Calculated properties

Crystal & Space group & System & Functional & Result \\
\hline
Bi₂MnS₆Sn & No. 12 & - & r²SCAN & crystallographic density D_x 5.44 g/cm³; decomposition energy (negative if stable) 16 meV/atom; cohesive energy of the solid 3.45 eV per atom \\
InNSc & No. 164 & - & r²SCAN & total magnetic moment per atom 0.0 Bohr magnetons per atom \\
AlLiO₈Se₂ & No. 81 & - & HSE06 & calculated smallest valence-to-conduction band separation at the same k-point 6.13 eV \\
MgSn₃Te₄ & No. 221 & start: HSE06 & G0W0@HSE06 with spin-orbit coupling & G₀W₀ margin of the topological class 0.12 eV \\
MoN₃Y₂ & No. 62 & - & r²SCAN & volume 13 Å³ per atom \\
CuOSc & No. 147 & - & r²SCAN & volume 13 Å³ per atom \\
CoRu₂ & No. 166 & - & r²SCAN & formation enthalpy 0.1 eV per atom \\
Cu₂GdO₄ & No. 15 & - & r2SCAN+U & formation enthalpy -1.9 eV per atom \\
B₃Ni & No. 69 & - & r²SCAN & total magnetic moment per atom 0.0 Bohr magnetons per atom \\
Ba₃CaGeN₄ & No. 19 & - & r²SCAN & total magnetic moment per atom 0.0 Bohr magnetons per atom \\
AlMnSi & No. 62 & (001)-oriented surface, spin polarization neglected & r²SCAN & surface energy 2.1 J/m^2 \\
Ba4Mn2TiSnO11 & P42/mmc & - & r²SCAN & highest magnetic moment on any atom 3.23 μB; magnetisation μ_0M 0.00 T; E(lowest non-FM order) − E(FM) -13 meV per magnetic atom \\
Ba₂CrN₄Sc & No. 2 & - & r²SCAN & crystallographic density D_x 5.10 g/cm³; decomposition energy (negative if stable) 111 meV/atom; cohesive energy of the solid 5.06 eV per atom \\
As₄Ni₃Ti₂ & No. 6 & - & r2SCAN+rVV10 & crystallographic density D_x 7.12 g/cm³; decomposition energy (negative if stable) 45 meV/atom; cohesive energy of the solid 4.73 eV per atom; density of states at the Fermi energy 0.47 per eV per atom \\
Mg₂MnO₄V & No. 51 & - & r2SCAN+U & formation enthalpy -2.5 eV per atom \\
Al₃Cu₄FeO₈ & No. 10 & - & r2SCAN+U & shear modulus 73 GPa; Young's modulus 193 GPa \\